{"compound": "Gd4Zr3O12", "space_group": "P-1, no. 2", "method": "HSE06", "optical dielectric constant": 4.11, "index of refraction (n)": 2.03, "birefringence": 0.035, "optical reflectivity at photon energies below Eg": 0.115, "αel [Å³ per formula unit]": 31.3}
{"compound": "SrGeO3 (strontium germanate)", "space_group": "P-1, no. 2", "method": "r²SCAN", "optical dielectric constant": 3.01, "ionic permittivity": 5.99, "index of refraction (n)": 1.73, "birefringence": 0.018, "optical reflectivity at photon energies below Eg": 0.072, "αel [Å³ per formula unit]": 7.21}
{"compound": "PtGeTe", "space_group": "P2_13, no. 198", "method": "r²SCAN", "optical dielectric constant": 26.2, "ionic permittivity": 6.57, "index of refraction (n)": 5.12, "birefringence": 0.000, "optical reflectivity at photon energies below Eg": 0.453, "αel [Å³ per formula unit]": 13.3}
{"compound": "Pb2O(SeO4)", "space_group": "C2/m, no. 12", "method": "HSE06", "optical dielectric constant": 3.90, "index of refraction (n)": 1.97, "birefringence": 0.094, "optical reflectivity at photon energies below Eg": 0.107, "αel [Å³ per formula unit]": 15.6}
{"compound": "LiYSiO4", "space_group": "Pnma, no. 62", "method": "r²SCAN", "remark": "has imaginary modes", "optical dielectric constant": 3.00, "index of refraction (n)": 1.73, "birefringence": 0.042, "optical reflectivity at photon energies below Eg": 0.072, "αel [Å³ per formula unit]": 8.00, "highest polar LO phonon frequency [1/cm]": 1069}
{"compound": "NiZrF6", "space_group": "R-3", "method": "r2SCAN+U and HSE06", "optical dielectric constant": 2.20, "ionic permittivity": 3.53, "index of refraction (n)": 1.48, "birefringence": 0.010, "optical reflectivity at photon energies below Eg": 0.038, "αel [Å³ per formula unit]": 7.87}
{"compound": "NaEuGeO4", "space_group": "Pnma", "method": "r2SCAN and HSE06", "optical dielectric constant": 3.06, "ionic permittivity": 6.15, "index of refraction (n)": 1.75, "birefringence": 0.057, "optical reflectivity at photon energies below Eg": 0.074, "αel [Å³ per formula unit]": 9.76}
{"compound": "Ca8PtN4", "space_group": "F-43m", "method": "r²SCAN", "optical dielectric constant": 12.2, "ionic permittivity": 7.06, "index of refraction (n)": 3.49, "birefringence": 0.000, "optical reflectivity at photon energies below Eg": 0.307, "αel [Å³ per formula unit]": 55.2}
{"compound": "rocksalt lithium bromide", "space_group": "Fm-3m, no. 225", "experimental value": "electronic permittivity 3.2 (table mostly at 300 K), refractive index 1.784 (cubic, at 589 nm)", "method": "HSE06", "optical dielectric constant": 3.24, "index of refraction (n)": 1.80, "birefringence": 0.000, "optical reflectivity at photon energies below Eg": 0.082, "αel [Å³ per formula unit]": 4.20}
{"compound": "Bi6Cr2O15", "space_group": "Ccc2", "method": "HSE06", "optical dielectric constant": 4.54, "index of refraction (n)": 2.13, "birefringence": 0.094, "optical reflectivity at photon energies below Eg": 0.130, "αel [Å³ per formula unit]": 47.5}
{"compound": "Sr2Ca3P4", "space_group": "P2_1/c, no. 14", "method": "HSE06", "optical dielectric constant": 7.41, "index of refraction (n)": 2.72, "birefringence": 0.052, "optical reflectivity at photon energies below Eg": 0.214, "αel [Å³ per formula unit]": 36.5}
{"compound": "tetragonal La2CoO4", "space_group": "I4/mmm, no. 139", "method": "HSE06", "optical dielectric constant": 4.69, "index of refraction (n)": 2.17, "birefringence": 0.079, "optical reflectivity at photon energies below Eg": 0.136, "αel [Å³ per formula unit]": 12.6}
{"compound": "Ca2CoTaO6", "space_group": "P2_1/m, no. 11", "method": "r2SCAN+U and HSE06", "optical dielectric constant": 4.96, "ionic permittivity": 48.4, "index of refraction (n)": 2.23, "birefringence": 0.256, "optical reflectivity at photon energies below Eg": 0.145, "αel [Å³ per formula unit]": 15.8}
{"compound": "antifluorite K2PtCl6", "space_group": "Fm-3m", "experimental value": "refractive index 1.825 (at 589 nm, approximate)", "method": "r2SCAN and r2SCAN+rVV10", "remark": "has imaginary modes", "optical dielectric constant": 3.32, "ionic permittivity": 3.29, "index of refraction (n)": 1.82, "birefringence": 0.000, "optical reflectivity at photon energies below Eg": 0.085, "αel [Å³ per formula unit]": 23.5}
{"compound": "BaBiO2I", "space_group": "Cmcm, no. 63", "method": "HSE06", "optical dielectric constant": 4.23, "index of refraction (n)": 2.06, "birefringence": 0.151, "optical reflectivity at photon energies below Eg": 0.120, "αel [Å³ per formula unit]": 15.8}
{"compound": "InGeSbO6", "space_group": "P42nm", "method": "HSE06", "optical dielectric constant": 3.98, "index of refraction (n)": 2.00, "birefringence": 0.085, "optical reflectivity at photon energies below Eg": 0.110, "αel [Å³ per formula unit]": 12.0}
{"compound": "LaBiF6", "space_group": "Amm2, no. 38", "method": "HSE06", "optical dielectric constant": 2.91, "index of refraction (n)": 1.71, "birefringence": 0.070, "optical reflectivity at photon energies below Eg": 0.068, "αel [Å³ per formula unit]": 10.3}
{"compound": "SeS (selenium monosulfide)", "space_group": "C2, no. 5", "method": "HSE06", "optical dielectric constant": 6.01, "index of refraction (n)": 2.45, "birefringence": 0.607, "optical reflectivity at photon energies below Eg": 0.177, "αel [Å³ per formula unit]": 8.10}
{"compound": "PrCrTeO6", "space_group": "P-31c, no. 163", "method": "r2SCAN+U and HSE06", "optical dielectric constant": 3.77, "ionic permittivity": 9.15, "index of refraction (n)": 1.94, "birefringence": 0.121, "optical reflectivity at photon energies below Eg": 0.102, "αel [Å³ per formula unit]": 13.6}
{"compound": "rock-salt RbCl", "space_group": "Fm-3m", "experimental value": "electronic permittivity 2.19 (rock-salt, square of optical refractive index), refractive index 1.549 (at 300 nm)", "method": "r2SCAN and r2SCAN+rVV10", "optical dielectric constant": 2.28, "ionic permittivity": 2.29, "index of refraction (n)": 1.51, "birefringence": 0.000, "optical reflectivity at photon energies below Eg": 0.041, "αel [Å³ per formula unit]": 5.00}
{"compound": "rocksalt potassium fluoride", "experimental value": "electronic permittivity 1.85 (square of refractive index), refractive index 1.363 (cubic, at 589 nm, 298 K)", "method": "HSE06", "optical dielectric constant": 1.89, "index of refraction (n)": 1.37, "birefringence": 0.000, "optical reflectivity at photon energies below Eg": 0.025, "αel [Å³ per formula unit]": 2.05}
{"compound": "ZnWO4", "space_group": "P2/c", "experimental value": "refractive index 2.2", "method": "r²SCAN", "optical dielectric constant": 4.90, "ionic permittivity": 12.9, "index of refraction (n)": 2.21, "birefringence": 0.160, "optical reflectivity at photon energies below Eg": 0.143, "αel [Å³ per formula unit]": 8.87}
{"compound": "cubic vacancy-ordered double perovskite rubidium hexaiodostannate", "method": "HSE06", "optical dielectric constant": 4.28, "index of refraction (n)": 2.07, "birefringence": 0.000, "optical reflectivity at photon energies below Eg": 0.121, "αel [Å³ per formula unit]": 47.5}
{"compound": "Pb2SiS4 (lead thiosilicate)", "space_group": "P2_1/c, no. 14", "method": "r²SCAN", "optical dielectric constant": 6.76, "ionic permittivity": 24.9, "index of refraction (n)": 2.60, "birefringence": 0.177, "optical reflectivity at photon energies below Eg": 0.198, "αel [Å³ per formula unit]": 28.4}